Simulation summary

clean, distorted cubic TaN(100) surface, surface Ta atom (bonded to 5 N, and to Cl of the adsorbate; 0.7 Å below the adsorbate-free surface's top heavy atom; one of 2 alike) beside intact adsorbed TaCl5, θ = 0.65 nm⁻²
functional: PBEsol ΔSCF on r2SCAN+rVV10 geometries
remark: its lab check passed, but had no case like this; the thin slab distorts; the surface is metastable, as it has a lower form; the slab is probably too thin, so it may be 0.4 eV off
EB(Ta 4f7/2) − EB(substrate Ta 4f7/2): 0.02 eV